First-principles data

We ran PBEsol ΔSCF on r2SCAN+rVV10 geometries on a surface Hf atom (bonded to 6 O, and to F of the adsorbate; 3.1 Å below the adsorbate-free surface's top heavy atom) beside intact adsorbed WF6 on amorphous HfO$_2$ with a surface OH density of 6.7 nm⁻² (areal coverage of 0.84 per square nanometer) (remark: its lab check passed, but had no case like this; one small patch, and a learned potential made the glass; partly dissociated, with a bond stretched by over 18%; its calibration, in a metal, may not carry over; a bond of the surface opens; less sure for a transition metal in a compound) and found that its binding energy E$_b$ of the hafnium 4f7/2 level with respect to the vacuum level of the surface without adsorbates (calibrated to one measured line) is 20.86 eV.

When a Hf atom (in C6H21HfN3O4Ta; bonded to 3 N and O) of the adsorbed product of the step Ta-O-H* + Hf(NMe2)4 → Ta-O-Hf(NMe2)3* + HNMe2 (earlier: TaCl5 binds at O-H and loses Cl as HCl, then H2O replaces the grafted group's Cl with OH, releasing HCl (four times)) on α-cristobalite SiO2(101) with 4.9 single silanols per nm² (coverage 0.61 per nm²) is calculated with r2SCAN ΔSCF on r2SCAN+rVV10 geometries (remark: its lab check passed, but had no case like this; its calibration, in a metal, may not carry over; the product may have lower forms; less sure for a transition metal in a compound), the binding energy E$_b$ of the hafnium 4f7/2 level with respect to the vacuum level of the surface without adsorbates (calibrated to one measured line) is 20.63 eV.

When a Hf atom (bonded to 4 F, and to Ru of the surface) of intact adsorbed HfF4 on pristine Ru(0001) (areal coverage of 0.99 per square nanometer) is calculated with r2SCAN ΔSCF on r2SCAN+rVV10 geometries (remark: its lab check passed, but had no case like this; its calibration, in a metal, may not carry over; less sure for a transition metal in a compound), the Hf 4f7/2 core-level binding energy relative to E$_F$ (calibrated against one experimental peak) is 15.79 eV.

When a Hf atom (bonded to 4 Cl, and to 3 O of the surface) of intact adsorbed HfCl4 on bare alpha-Al$_2$O$_3$ (0001) (areal coverage of 0.73 per square nanometer) is calculated with PBEsol ΔSCF on r2SCAN+rVV10 geometries (remark: its lab check passed, but had no case like this; its calibration, in a metal, may not carry over; at best metastable, as a reacted form is lower; less sure for a transition metal in a compound), the binding energy E$_b$ of the hafnium 4f7/2 level with respect to the vacuum level of the surface without adsorbates (calibrated to one measured line) is 22.40 eV.